Simulation summary

## NaBiMgSe3 [P2_1/m, monoclinic]
r2SCAN+rVV10 results
average Bader volume per Na atom: 9.3 Å³
average Bader volume per Bi atom: 23.1 Å³
average Bader volume per Mg atom: 6.4 Å³
average Bader volume per Se atom: 35.4 Å³